Simulation summary

Q: What does DFT-r2SCAN give for Fe4Ni5Zn [Pmmm]?
A: The calculated band gap is 0.00 eV.

Q: What does DFT-HSE06 give for SrGe2P2 [R-3m]?
A: The calculated band gap is 0.05 eV.

Q: What does DFT-HSE06 give for monoclinic Ca3USc2P6 [C2/m, No. 12]?
A: The calculated band gap is 1.43 eV.

Task: estimate the DFT-HSE06 result for monoclinic BiMgVO5 [P2_1/c, No. 14].
Answer: calculated band gap 4.40 eV

Task: estimate the r²SCAN+U+rVV10 result for cubic K4Mn3SnCl12 [Im-3m, No. 229].
Answer: calculated band gap 3.07 eV

Q: What does r²SCAN+rVV10 give for LiCeSb2 [P4/nmm]?
A: The calculated band gap is 0.00 eV.

Task: estimate the DFT-r2SCAN result for orthorhombic GaNb2S4 [Imm2, No. 44].
Answer: calculated band gap 0.00 eV

Task: estimate the DFT-HSE06 result for monoclinic Rb3CeAc2Te6 [C2/m, No. 12].
Answer: calculated band gap 2.42 eV

Task: estimate the DFT-HSE06 result for GdScO3 [P63/mmc].
Answer: calculated band gap 4.81 eV

Task: estimate the DFT-r2SCAN result for La2Pt3CuSb4 [P-4m2].
Answer: calculated band gap 0.00 eV

Task: estimate the DFT-r2SCAN result for monoclinic Na3Mg2P5O16 [P2/c, No. 13].
Answer: calculated band gap 5.66 eV

Task: estimate the DFT-HSE06 result for triclinic KHgRu2O8 [P-1, No. 2].
Answer: calculated band gap 0.38 eV

Q: What does DFT-r2SCAN give for Rb3Na2OsO6 [C2/m]?
A: The calculated band gap is 0.00 eV.

Q: What does DFT-r2SCAN give for monoclinic Sr2EuPtO6 [P2_1/c, No. 14]?
A: The calculated band gap is 0.00 eV.

Task: estimate the DFT-HSE06 result for AcFePoO6 [P-31c].
Answer: calculated band gap 2.57 eV

Q: What does DFT-HSE06 give for rhombohedral Na2TeCl6 [R-3, No. 148]?
A: The calculated band gap is 3.86 eV.